DFT-r2SCAN predicts that the (11-20) surface of Na2OsO4 in P-62m (ending in 2 Na over 2 O, from the bulk band edges) has a conduction band minimum below the vacuum level of 2.96 eV.
DFT-r2SCAN gives the (10-14) surface of 9R-BaRuO3 in R-3m (ending in 2 O over Ba, from the bulk band edges) a conduction band minimum below the vacuum level of 3.82 eV.
DFT-HSE06 gives monoclinic K₄B₁₀O₁₉H₄(100) in C2/c (outermost layer H, subsurface a half layer of O, B, K, a half layer of O, O and O, from the bulk band edges) a conduction band minimum below the vacuum level of -0.53 eV.
DFT-r2SCAN predicts that monoclinic Cr₃RbS₅(001) in C2/m (outermost layer a half layer of Cr, subsurface S, from the bulk band edges) has a conduction band minimum below the vacuum level of 3.12 eV.
DFT-HSE06 predicts that monoclinic V₃Ba₂O₉(100) in P2₁ (outermost layer O (out of 3 O), subsurface 2 O (out of 3 O) and V, from the bulk band edges) has a conduction band minimum below the vacuum level of 4.73 eV.
DFT-r2SCAN predicts that monoclinic CrScY₂S₆(111) in P2₁/c (outermost layer S, subsurface 3 S, from the bulk band edges) has a conduction band minimum below the vacuum level of 4.65 eV.
DFT-r2SCAN gives the (001) surface of Ba3Te4O11 in P-1 (ending in Te over BaO3, from the bulk band edges) a conduction band minimum below the vacuum level of 1.50 eV.
DFT-r2SCAN gives orthorhombic Cu₂SrBaO₄(100) in Amm2 (outermost layer SrCuO₂, subsurface BaCuO₂, from the bulk band edges) a conduction band minimum below the vacuum level of 3.11 eV.
DFT-HSE06 predicts that beta-tin monosulfide(111) in Cmcm (outermost layer SnS, subsurface SnS, from the bulk band edges) has a conduction band minimum below the vacuum level of 3.98 eV. Experimentally, SnS (Pnma) has an electron affinity of 3.65 eV (single crystal, 300 K, XPS and IPES).
DFT-r2SCAN predicts that tetragonal silver zinc pyrophosphate(100) in P4₂/mnm (outermost layer AgO₂, subsurface AgP₂O₂, from the bulk band edges) has a conduction band minimum below the vacuum level of 4.48 eV.
DFT-HSE06 predicts that O3-type sodium ferrite(101̄1) (outermost layer a half layer of Na, subsurface O, from the bulk band edges) has a conduction band minimum below the vacuum level of 2.11 eV.
DFT-r2SCAN predicts that rhombohedral AlY₃O₆(112̄0) in R3̄ (outermost layer a half layer of O, subsurface Y, from the bulk band edges) has a conduction band minimum below the vacuum level of 0.16 eV.
r2SCAN+U gives II-Nb₂Ni₄O₉(001) (outermost layer a half layer of Ni, subsurface O, O, O, Nb, Ni, 3 O, Ni, Nb, O, O, O and 2 Ni, from the bulk band edges) a conduction band minimum below the vacuum level of 2.10 eV.
DFT-HSE06 predicts that rhombohedral Ge₃As₂Se₆(011̄11) in R3̄m (outermost layer Se, subsurface Ge₃As₂Se₄, from the bulk band edges) has a conduction band minimum below the vacuum level of 4.01 eV.
DFT-r2SCAN predicts that monoclinic RhScO₃(101̄) in P2₁/c (outermost layer a half layer of O, subsurface Sc, from the bulk band edges) has a conduction band minimum below the vacuum level of 3.32 eV.
r2SCAN+rVV10 predicts that the (01-12) surface of Ga7Te10 in R32 (ending in Ga over Ga and Te, from the bulk band edges) has a conduction band minimum below the vacuum level of 3.97 eV.